Task: estimate the PBEsol result for TaNb5As3P3 in Cm.
Answer: unit cell dimension a 11.93 Å, lattice parameter b 3.380 Å, lattice parameter c 10.12 Å and angle between the a and c axes of the conventional cell 106.4 deg

Task: estimate the r²SCAN result for B substituting for N (site 1 of 3) in Ti6CN5 in P-1 (1 in 10).
Answer: unit cell dimension a 3.016 Å, lattice parameter b 5.235 Å, lattice parameter c 7.980 Å, average bond length at the dopant site (6 nearest neighbors) 2.144 Å and lattice volume change on a per-atom basis 1.438 %

Q: What does PBEsol give for tantalum substituting for lutetium (TaLu) in LuFe$_2$ in No. 227 (12.5% Ta)?
A: The unit cell dimension a is 6.977 Å, the average bond length at the dopant site (16 nearest neighbors) is 2.886 Å and the lattice volume change on a per-atom basis is -1.357 %.

When InAs (P63mc) is measured, a = 4.274 Å (wurtzite). When InAs (F-43m) is measured, the density is 5.672 g/cm³ (single crystal, 293 K).
Q: What does PBEsol give for wurtzite InAs in P63mc?
A: The unit cell dimension a is 4.295 Å, the lattice parameter c is 7.058 Å, the mass density is 5.587 g cm⁻³, the mean nearest-neighbour distance is 2.634 Å and the shortest interatomic distance is 2.634 Å.

Q: What does PBEsol give for antimony substituting for silicon (SbSi) (next to 3 Co and 6 Ti) in Ti$_3$Co$_3$GeSi$_2$ in No. 174 (1 in 6)?
A: The unit cell dimension a is 6.086 Å, the lattice parameter c is 3.684 Å, the average bond length at the dopant site (9 nearest neighbors) is 2.628 Å and the lattice volume change on a per-atom basis is 2.730 %.

Task: estimate the PBE result for ordered Cd$_{0.5}$Zn$_{0.5}$Al$_2$O$_4$ in No. 216.
Answer: unit cell dimension a 8.337 Å

Task: estimate the r²SCAN result for ordered MgSe$_{0.5}$Te$_{0.5}$ in No. 31.
Answer: unit cell dimension a 4.381 Å, lattice parameter b 7.642 Å and lattice parameter c 7.100 Å

Task: estimate the PBE result for TiCuAl4 in P4/nmm.
Answer: unit cell dimension a 4.020 Å and lattice parameter c 13.56 Å

Task: estimate the rVV10 result for ordered GeS$_{0.5}$Se$_{0.5}$ in No. 11.
Answer: unit cell dimension a 4.481 Å, lattice parameter b 3.836 Å, lattice parameter c 10.98 Å, mass density 4.509 g cm⁻³, mean nearest-neighbour distance 2.521 Å and angle between the a and c axes of the conventional cell 90.74 deg

Task: estimate the r²SCAN result for arsenic substituting for silicon (AsSi) (site 4 of 6) in ordered Hf$_{0.25}$Zr$_{0.25}$Ti$_{0.5}$Si$_2$ in No. 5 (1 in 24).
Answer: unit cell dimension a 3.607 Å, lattice parameter b 14.23 Å, lattice parameter c 7.224 Å, average bond length at the dopant site (8 nearest neighbors) 2.676 Å and lattice volume change on a per-atom basis 0.704 %

As measured, CsCl (Pm-3m) has a = 4.11 Å (CsCl type, 298 K) and a density of 3.97 g/cm³ (cubic).
Task: estimate the r²SCAN result for B2 caesium chloride.
Answer: unit cell dimension a 4.139 Å, mass density 3.942 g cm⁻³, mean nearest-neighbour distance 3.585 Å and shortest interatomic distance 3.585 Å

Q: What does PBE+D3(BJ) give for ordered Mo$_{0.5}$W$_{0.5}$S$_{0.5}$Se$_{1.5}$ in No. 156?
A: The unit cell dimension a is 3.243 Å and the lattice parameter c is 12.59 Å.

Task: estimate the PBEsol result for Sn3GeO8 in Immm.
Answer: unit cell dimension a 6.263 Å, lattice parameter b 6.631 Å and lattice parameter c 6.645 Å

Measurements on KO3Cl (monoclinic, P21/m) find a density of 2.32 g/cm³.
Task: estimate the r²SCAN result for KO$_3$Cl phase II.
Answer: unit cell dimension a 5.742 Å, lattice parameter c 8.505 Å, mass density 2.514 g cm⁻³, mean nearest-neighbour distance 1.769 Å and average distance between Cl and its 3 nearest neighbours 1.496 Å

Q: What does PBE give for fluorine substituting for nitrogen (FN) (next to 6 Ti) in Ti$_3$HfCN$_3$ in No. 123 (1 in 12)?
A: The unit cell dimension a is 4.372 Å, the lattice parameter c is 4.418 Å, the average bond length at the dopant site (6 nearest neighbors) is 2.412 Å and the lattice volume change on a per-atom basis is 1.695 %.

Q: What does PBE give for Lu2GaAlO6 in R3?
A: The unit cell dimension a is 5.328 Å, the lattice parameter c is 13.49 Å, the mass density is 8.152 g cm⁻³ and the mean nearest-neighbour distance is 1.984 Å.